Q: What does DFT-HSE06 give for a Ca(Rh)^× center in Ca2RhIn3 (space group R-3m) (24-atom supercell)?
A: The density of states within about 0.4 eV of the Fermi energy is 0.397 states/eV per atom.

Task: estimate the r²SCAN+D3(BJ) result for a Bi(Hf) center (next to 6 Te) in Hf2ZrSeTe5 (space group P3m1) (1/8 substitution).
Answer: density of states within about 0.4 eV of the Fermi energy 0.226 states/eV per atom

Task: estimate the DFT-HSE06 result for a Hg(In) center in Nb3In (space group P4/mmm) (1/8 substitution).
Answer: density of states within about 0.4 eV of the Fermi energy 0.461 states/eV per atom

Task: estimate the HSE12s result for Sc3HfAl8 (space group P3m1).
Answer: density of states within about 0.4 eV of the Fermi energy 0.404 states/eV per atom

Task: estimate the DFT-PBEsol result for Cu substituting for Pd in PdAgZn2 (space group P4/mmm) (1 in 8).
Answer: density of states within about 0.4 eV of the Fermi energy 0.317 states/eV per atom

Task: estimate the rev-vdW-DF2 result for an Au(Ir) center in Hf5Ir3 (space group P63/mcm) (dopant: Au, 16.7%).
Answer: density of states within about 0.4 eV of the Fermi energy 0.866 states/eV per atom

Q: What does OFR2 give for Ti3Ag4 (space group I4/mmm)?
A: The density of states within about 0.4 eV of the Fermi energy is 0.613 states/eV per atom, the spin polarisation of the electronic states near the Fermi level is 8.19 % and the maximum local spin moment is 0.604 μB.

Task: estimate the r²SCAN+D3(BJ)-ATM result for HfTiSe2Te2 (space group P3m1).
Answer: density of states within about 0.4 eV of the Fermi energy 0.367 states/eV per atom

Task: estimate the N12 result for TiPd2 (space group I4/mmm).
Answer: density of states within about 0.4 eV of the Fermi energy 0.668 states/eV per atom

Q: What does r²SCAN-L give for Ga substituting for Si in W2Si (space group I4/mcm) (1 in 8)?
A: The density of states within about 0.4 eV of the Fermi energy is 0.594 states/eV per atom.

Q: What does DFT-r2SCAN give for Ti6P2O (space group C2/m)?
A: The density of states within about 0.4 eV of the Fermi energy is 0.618 states/eV per atom.

Q: What does DFT-PBEsol give for a Zr(Co) center in L12 TaCo3 (1/24 substitution)?
A: The density of states within about 0.4 eV of the Fermi energy is 1.046 states/eV per atom.

Q: What does HSEsol give for a N(C) center (site 4 of 6) in ordered SnSi2.5Ge0.5C3 (space group R3m) (1/18 substitution) (remark: doubtful: the cell isn't fully relaxed)?
A: The density of states within about 0.4 eV of the Fermi energy is 0.103 states/eV per atom.

Q: What does TM give for TaNb14Sn (space group P4/mmm)?
A: The density of states within about 0.4 eV of the Fermi energy is 1.162 states/eV per atom.

Q: What does r²SCAN+SOC give for a Cl(S) center (next to 3 Al and 1 Zn) in ZnAl5S8 (space group F-43m) (1/32 substitution) (remark: doubtful)?
A: The density of states within about 0.4 eV of the Fermi energy is 0.155 states/eV per atom.

Q: What does DFT-HSE06 give for CoNi2Cu3Al6 (space group Cmmm)?
A: The density of states within about 0.4 eV of the Fermi energy is 0.193 states/eV per atom, the spin polarisation of the electronic states near the Fermi level is -12.79 % and the maximum local spin moment is 1.377 μB.

Q: What does DFT-r2SCAN give for RhGaSb (space group F-43m)?
A: The density of states within about 0.4 eV of the Fermi energy is 0.378 states/eV per atom.

Q: What does DFT-r2SCAN give for a N(O) center in Y2Sc6O (space group Fm-3m) (1/4 substitution)?
A: The density of states within about 0.4 eV of the Fermi energy is 1.472 states/eV per atom.

Q: What does DFT-r2SCAN give for Ni2AgZnF8 (space group Cmmm) (remark: not the ground state; doubtful: the average over energy may be far from the value at the Fermi level itself, and can even change the other way)?
A: The density of states within about 0.4 eV of the Fermi energy is 0.477 states/eV per atom and the spin polarisation of the electronic states near the Fermi level is -38.52 %.

Q: What does vdW-DF-cx give for CaPtAl4 (space group Cmcm)?
A: The density of states within about 0.4 eV of the Fermi energy is 0.316 states/eV per atom.

Task: estimate the DFT-PBEsol result for Sc substituting for Zr in YZrZn (space group Cmcm) (1 in 12).
Answer: density of states within about 0.4 eV of the Fermi energy 0.853 states/eV per atom

Task: estimate the DFT-PBEsol result for Sn substituting for In in HfAu2In (space group Fm-3m) (1 in 8).
Answer: density of states within about 0.4 eV of the Fermi energy 0.344 states/eV per atom

Q: What does DFT-r2SCAN give for In substituting for Sn in Rh7Sn (space group Fm-3m) (1 in 4)?
A: The density of states within about 0.4 eV of the Fermi energy is 1.042 states/eV per atom.

Task: estimate the DFT (LDA) result for Ge5Te6 (space group C2/m).
Answer: density of states within about 0.4 eV of the Fermi energy 0.477 states/eV per atom

Task: estimate the r²SCAN+rVV10 result for B20 PtAl (space group P213).
Answer: density of states within about 0.4 eV of the Fermi energy 0.217 states/eV per atom

Q: What does DFT-PBEsol give for a Lu(Pd) center in delta-Pd2Al3 (1/12 substitution)?
A: The density of states within about 0.4 eV of the Fermi energy is 0.249 states/eV per atom.

Q: What does DFT-PBEsol give for a V(Sn)^× center in Ti2CuSn (space group P4/mmm) (32-atom supercell)?
A: The density of states within about 0.4 eV of the Fermi energy is 1.068 states/eV per atom.

Task: estimate the DFT-r2SCAN result for a Ru(W) center in WAl5 (space group P6322) (1/6 substitution).
Answer: density of states within about 0.4 eV of the Fermi energy 0.212 states/eV per atom

Task: estimate the SG4 result for a Pb(In) center (4-fold site) in MgLa2Zn4In3 (space group C222) (1/9 substitution).
Answer: density of states within about 0.4 eV of the Fermi energy 0.375 states/eV per atom

Task: estimate the DFT-r2SCAN result for Pd4Ag3Te (space group I4/mmm).
Answer: density of states within about 0.4 eV of the Fermi energy 0.419 states/eV per atom

Q: What does DFT-HSE06 give for an Al(Co)^× center in MoCo2Al (space group Fm-3m) (32-atom supercell)?
A: The density of states within about 0.4 eV of the Fermi energy is 0.326 states/eV per atom, the spin polarisation of the electronic states near the Fermi level is 76.42 %, the net μ_spin per cell is 24.13 μB and the maximum local spin moment is 1.785 μB.

Q: What does r²SCAN+rVV10 give for a neutral Ta vacancy in Ta2MoCo9 (space group P-3m1) (36-atom cell) (remark: doubtful: the average over energy may be far from the value at the Fermi level itself, and can even change the other way)?
A: The density of states within about 0.4 eV of the Fermi energy is 0.985 states/eV per atom.